Simulation summary

Formula & Symmetry & Case & Functional & Remark & Result \\
\hline
Cd2Hg2S3Te & Pmmm & - & PBEsol & - & density of states within about 0.2 eV of the Fermi energy 0.259 states/eV per atom \\
Ca1 H6 Lu1 Na1 & P-6, hexagonal & ε_biax = +1.6% in the (11-20) plane & BEEF-vdW & doubtful & hole effective mass (harmonic mean over directions) 1.421 m_0 \\
Rb2I3BrF2 & I4mm & - & N12 & - & CBM effective mass 0.42 m_0 \\
Cr1 F6 Nb1 & P4/mmm, tetragonal & spin-restricted & PBEsol & - & calculated VBM–CBM gap 0.00 eV \\
B6 Lu2 Mg1 & P6/mmm, hexagonal & P6/mmm-ordered, unlike-pair fraction 33% & WC & doubtful: it includes the strain energy of another functional's geometry & energy per atom referenced to the P6/mmm-ordered phase with 67% unlike pairs 8.293 meV per atom \\
Bi1 N2 U2 & I4/mmm, tetragonal & ε_biax = +0.8% in the (001) plane & HSE06 & - & calculated VBM–CBM gap 0.00 eV \\
Ga4 Se3 Te1 & P63mc, hexagonal & uniaxially strained by +1.5% along [1-100] & LDA & doubtful: the gap is so narrow that the bands may be inverted & hole effective mass (harmonic mean over directions) 0.091 m_0 \\
Be1 S1 Se3 Zn3 & Cm, monoclinic & - & HSE06 & - & calculated minimum direct energy gap 2.971 eV \\
Ag3 Cu4 Rh1 & P2/m, monoclinic & ε_biax = +2.4% in the (001) plane & r2SCAN & - & density of states within about 0.2 eV of the Fermi energy 0.486 states/eV per atom; strain energy per atom 11.67 meV per atom; average in-plane stress (σ_xx + σ_yy)/2 (tensile > 0) 5.095 GPa \\
Ag1 In2 Na1 Te4 & I-42m, tetragonal & - & PBEsol & - & average volume per atom 35.1 Å³ per atom \\
potassium hexafluoroaluminate & I4/mmm, tetragonal & - & evGW0@PBEsol & - & calculated minimum direct energy gap 10.06 eV \\
Cd2 Se1 Te1 & P3m1, trigonal & ε_biax = +1% in the (11-20) plane & bond-order (force field) & - & strain energy per atom 1.245 meV per atom; average in-plane stress (σ_xx + σ_yy)/2 (tensile > 0) 0.690 GPa \\